Calculations on the reaction SiH3CH3(g) → SiH3* + CH3* (dissociative adsorption; the two halves go to the two atoms of one dimer) at whichever two nearby dimer atoms give the lowest path (bare Si and bare Si) on clean Si(001)-(2×1) (periodic surface cell, 2.36 nm²) with r²SCAN+rVV10 (remark: this method missed its lab check on barriers) yield an activation barrier from the adsorbed state of 1.29 eV, a transition state energy with respect to the isolated reactants of 0.68 eV, a reverse barrier of 3.01 eV and an overall kinetic barrier (largest cumulative energy climb between any state and a later one) of 1.29 eV.
With RPBE//r²SCAN+rVV10, we obtain for the reaction O-Si(nPr)(OMe)2* + H2O → O-Si(nPr)(OH)(OMe)* + MeOH (co-reactant's ligand exchange; following O-H* + Si(nPr)(OMe)3 → O-Si(nPr)(OMe)2* + MeOH; the grafted Si is bonded to one O of the surface) on hydroxylated α-cristobalite SiO2(101) with 4.9 single silanols per nm² (periodic surface cell, 1.63 nm²) (remark: r2SCAN+rVV10 missed its lab check on barriers; a higher saddle may lie on the way) an activation barrier from the adsorbed state of 1.59 eV, a transition state energy with respect to the isolated reactants of 1.26 eV and an E_b,rev referenced to the adsorbed products of 1.38 eV.
Calculations on the reaction N-H* + Hf(MeCp)2Me(OMe) → N-Hf(MeCp)2(OMe)* + CH4 (first ligand exchange) on β-Si3N4(0001) with mixed NH2 (6.0 per nm²) and NH (6.0 per nm²) termination (periodic surface cell, 1.50 nm²) with HSE06-D3(BJ)//r²SCAN+rVV10 (remark: r2SCAN+rVV10 missed its lab check on barriers) yield an activation barrier from the adsorbed state of 1.54 eV, a transition state energy with respect to the isolated reactants of 0.71 eV, an E_b,rev referenced to the adsorbed products of 2.22 eV and an overall activation energy, largest rise from any state to a later one, with desorption included of 1.54 eV.
With HSE06-D3(BJ)//r²SCAN+rVV10, we obtain for the reaction Ge2H6(g) → GeH3* + GeH3* (dissociative adsorption; GeH3 goes to the Ga atom and GeH3 to the Si atom) at the two atoms of one dimer (bare Si and bare Ga) on otherwise H-terminated Si(001)-(2×1) (periodic surface cell, 2.36 nm²) (remark: r2SCAN+rVV10 missed its lab check on barriers) an activation barrier from the adsorbed state of 0.74 eV, a transition state energy with respect to the isolated reactants of 0.00 eV, a reverse barrier of 1.22 eV and an overall kinetic barrier (largest cumulative energy climb between any state and a later one) of 0.74 eV.
Calculations on the reaction hexyne → C6H10* (in which its C bonds to the surface's O; hexyne = 3-hexyne) on amorphous MoO3 with 4.1 OH per nm² (a model of molybdenum's native oxide) (1.46 nm² cell) with HSE06-D3(BJ)//r²SCAN+rVV10 (remark: r2SCAN+rVV10 missed its lab check on barriers; one patch of a glass that a learned potential made; the path was followed in a higher electronic state) yield an E_a from the adsorbed state of 1.33 eV and a TS energy relative to separated reactants of 0.66 eV.
With r²SCAN+rVV10, we obtain for the etch step CHF3(g) → CF2 (near the surface, with no covalent bond to it) + F (on 1 Ti) + H (on 1 O) (CHF3 breaking its C-F bond) on unmodified anatase TiO2(001) (1.28 nm^2 surface supercell) (remark: not checked against measurements; a higher saddle may lie on the way; the saddle covers only a later part of the step) an intrinsic activation energy (relative to the adsorbed reactant) of 0.66 eV, a TS energy relative to separated reactants of 0.07 eV and an overall barrier height, max(E_j − E_i) for state j after state i of 0.66 eV.
Calculations on the reaction C2H3O2* → CH3* + CO2 at a full inhibitor layer of acetic acid (bound by AcOH → C2H3O2* + ½ H2; 5.6 per nm²) on clean (100)-oriented TiN surface (simulation cell cross-section 1.78 nm²) with rev-vdW-DF2//r²SCAN+rVV10 (remark: r2SCAN+rVV10 missed its lab check on layers' densities and losses; a higher saddle may lie on the way) yield an energy barrier to reaction of 2.53 eV.
With r²SCAN+rVV10, we obtain for the reaction BH3(g) → BH2* + H* (dissociative adsorption; BH2 goes to the As atom and H to the Si atom) at the two atoms of one dimer (bare Si and bare As) on clean Si(001)-(2×1) (periodic surface cell, 2.36 nm²) (remark: this method missed its lab check on barriers; a barrierless path may exist; a higher saddle may lie on the way; the adsorbed state is at another site; the saddle may be that of another motion) an activation barrier from the adsorbed state of 1.27 eV.
With optB88-vdW//r²SCAN+rVV10, we obtain for the reaction MoOF5* + H2 → MoHF5(OH)* on amorphous Al2O3 with 7.2 OH per nm², carrying the product of MoF6 → MoF5* + F* (with one of the surface's O pulled off it and onto the Mo in the product's settled form, so that the unit has no bond to the surface) (1.11 nm² cell) (remark: not checked against measurements; one patch of a glass that a learned potential made; the precursor's own reaction is doubtful; the slab has a lower form) an E_a from the adsorbed state of 2.36 eV, a TS energy relative to separated reactants of 2.25 eV and a final-state energy with products adsorbed, relative to reactants at infinite separation of 1.28 eV.
With optB88-vdW//r²SCAN+rVV10, we obtain for the reaction N-H* + HfCp2Cl2 → N-Hf(C5H5)Cl2* + CpH (with that N pulled off the surface, so that the unit has no bond to the surface; HfCp2Cl2 = dichlorobis(cyclopentadienyl)hafnium) on AlN(0001) with three NH2 and one NH3 per four surface Al atoms (simulation cell cross-section 1.00 nm²) (remark: r2SCAN+rVV10 missed its lab check on barriers; a higher saddle may lie on the way; a lower path may exist; the polar slab has an unscreened field) an E_a from the adsorbed state of 2.78 eV and a TS energy relative to separated reactants of 1.91 eV.
Calculations on the reaction B-N + NH3 → B-NH2 + H-N of one molecule with one B-N bond in amorphous sp²-bonded BN (at one 1.5 Å bond picked as typical, with the attacked B bonded to 3 N, and the leaving N to 3 B at angles of 114° and 115° to the bond) with r²SCAN on r²SCAN+rVV10 geometries (remark: barely checked against measurements; the glass is a bond-switching model; other bonds change too; probably about 0.2 eV too low, to judge by coupled cluster on molecules; the highest of 2 saddles; includes the molecule's move from another atom, where it may react more easily) yield an E_a (from the molecule's lowest state next to the bond) of 1.73 eV.
Calculations on the etch step (*Ge)3GeH + H2O(g) → (*Ge)3Ge(OH) + H2(g) (H2O replacing H) on hydrogen-terminated germanium (111) with one Ge-H bond per top-layer atom (supercell cross-section 1.25 nm²) with RPBE//r²SCAN+rVV10 (remark: r2SCAN+rVV10 missed its lab check on barriers) yield an energy barrier from the adsorbed reactants to the transition state of 1.83 eV, a barrier height relative to the separated reactants of 1.88 eV, a reverse activation barrier with respect to the adsorbed final state of 1.77 eV and an overall activation energy (maximum energy rise from any state to any later state, desorption included) of 1.88 eV.
Calculations on the reaction SiH2Cl* → SiH2* + Cl* (decomposition of an adsorbed fragment; the group's Cl moves to a surface Si atom that is three or more bonds from its site, and its Si atom bonds to a surface Si atom that is two bonds from its site) at the two atoms of one dimer (Si-SiH2Cl and Si-Cl) on otherwise clean Si(001)-2×1, with one C atom in the nearest like top site that isn't bonded to the site (2.36 nm² cell) with rev-vdW-DF2//r²SCAN+rVV10 (remark: r2SCAN+rVV10 missed its lab check on barriers; a state with two lone dangling bonds may have a lower, spin-polarized form) yield a ΔE‡ of 0.55 eV and a reverse barrier of 0.87 eV.
Calculations on the reaction aniline → C6H6N* + H* (by C-H scission) on Ru(0001) slab carrying a complete H adlayer in the fcc hollows (simulation cell cross-section 1.01 nm²) with RPBE//r²SCAN+rVV10 (remark: r2SCAN+rVV10 missed its lab check on barriers) yield an E_a from the adsorbed state of 2.09 eV and a TS energy relative to separated reactants of 2.48 eV.
With rev-vdW-DF2//r²SCAN+rVV10, we obtain for the reaction Ge2H6(g) → GeH3* + GeH3* (dissociative adsorption) at the two atoms of one dimer (bare Si and bare Si) on otherwise H-covered Si(001)-2×1, with one Sb atom just under the site (2.36 nm² cell) (remark: r2SCAN+rVV10 missed its lab check on barriers) an activation barrier from the adsorbed state of 0.57 eV, a transition state energy with respect to the isolated reactants of 0.15 eV, a reverse barrier of 1.78 eV and an overall kinetic barrier (largest cumulative energy climb between any state and a later one) of 0.57 eV.
With optB88-vdW//r²SCAN+rVV10, we obtain for the reaction Ru(cymene)(chd) → Ru(cymene)* + chd* (with further changes of bonds; Ru(cymene)(chd) = (1,3-cyclohexadiene)(p-cymene)ruthenium) on pristine C54-TiSi2(001) (simulation cell cross-section 1.57 nm²) (remark: r2SCAN+rVV10 missed its lab check on barriers; a higher saddle may lie on the way; the adsorbed molecule has a nearly broken bond; the slab has a lower form) an E_a from the adsorbed state of 0.45 eV.
Calculations on the reaction BH3(g) → BH2* + H* (dissociative adsorption) at the two atoms of one dimer (bare Ge and bare Ge) on clean, 2×1-reconstructed three-layer Ge film on Si(001) (periodic surface cell, 2.36 nm²) with rev-vdW-DF2//r²SCAN+rVV10 (remark: r2SCAN+rVV10 missed its lab check on barriers) yield an activation barrier from the adsorbed state of 0.19 eV, a transition state energy with respect to the isolated reactants of -0.98 eV and a reverse barrier of 0.18 eV.
With HSE06-D3(BJ)//r²SCAN+rVV10, we obtain for the etch step PF3(g) → F (on 2 Zn) + PF2 (on 1 O and 1 Zn) (PF3 breaking its P-F bond) on clean wurtzite ZnO(10-10) surface (supercell cross-section 1.34 nm²) (remark: not checked against measurements; the path starts from an adduct; the saddle covers only a later part of the step) an energy barrier measured from the path's initial state of 0.07 eV and a barrier height relative to the separated reactants of -1.48 eV.
Calculations on the reaction H* + H* → H2(g) (recombinative desorption) at neighbouring atoms of two dimers in one row (Si-H and Si-H) on H-covered Si(001)-2×1, with one Sn atom in the nearest like top site that isn't bonded to the site (2.36 nm² cell) with r²SCAN+rVV10 (remark: this method missed its lab check on barriers) yield a ΔE‡ of 2.33 eV, an E_b,rev referenced to the adsorbed products of 0.06 eV and an overall activation energy, largest rise from any state to a later one, with desorption included of 2.33 eV.
Calculations on the reaction O-H* + Ti(OiPr)4 → O-Ti(OiPr)3* + iPrOH (first ligand exchange) on amorphous HfO2 with 6.7 OH per nm² (1.19 nm² cell) with ωB97M-V//r²SCAN+rVV10 (remark: r2SCAN+rVV10 missed its lab check on barriers; crowded by its periodic images; one patch of a glass that a learned potential made) yield an activation barrier from the adsorbed state of 0.65 eV, a transition state energy with respect to the isolated reactants of -2.10 eV and an E_b,rev referenced to the adsorbed products of 0.29 eV.
Calculations on the reaction Mo(MeCp)(CO)2(NO) → O* + C8H7MoNO2* (Mo(MeCp)(CO)2(NO) = dicarbonyl(methylcyclopentadienyl)(nitrosyl)molybdenum) on clean Mo(110) surface (simulation cell cross-section 1.12 nm²) with optB88-vdW//r²SCAN+rVV10 (remark: r2SCAN+rVV10 missed its lab check on barriers; the adsorbed molecule has a nearly broken bond) yield an E_a from the adsorbed state of -0.01 eV.
Calculations on the reaction O-H* + SiMe3(NMe2) → O-SiMe3* + HNMe2 (first ligand exchange) on hydroxylated monoclinic ZrO2(-111), with 4.5 bridging OH per nm² (1.33 nm² cell) with ωB97M-V//r²SCAN+rVV10 (remark: r2SCAN+rVV10 missed its lab check on barriers) yield an activation barrier from the adsorbed state of 0.53 eV, a transition state energy with respect to the isolated reactants of -0.35 eV, an E_b,rev referenced to the adsorbed products of 1.19 eV and an overall activation energy, largest rise from any state to a later one, with desorption included of 0.53 eV.
With rev-vdW-DF2//r²SCAN+rVV10, we obtain for the reaction PH3(g) → PH2* + H* (dissociative adsorption; PH2 goes to the Si atom and H to the P atom) at the two atoms of one dimer (bare Si and bare P) on clean Si(001)-(2×1) (periodic surface cell, 2.36 nm²) (remark: r2SCAN+rVV10 missed its lab check on barriers; a lower path may exist; the adsorbed state is at another site) an activation barrier from the adsorbed state of 0.97 eV.
With HSE06-D3(BJ)//r²SCAN+rVV10, we obtain for the reaction C2H5* → H* + C2H4(g) (β-hydride elimination; the group's β H atom goes to a surface Ga atom that is bonded to its site) at the two atoms of one dimer (As-C2H5 and bare As) on otherwise clean GaAs(001) with the β2(2×4) reconstruction (outermost-layer dimer, 2.55 nm² slab cell) (remark: not checked against measurements; the saddle covers only part of the step) a ΔE‡ of 1.70 eV and a reverse reaction barrier measured from an intermediate of 0.47 eV.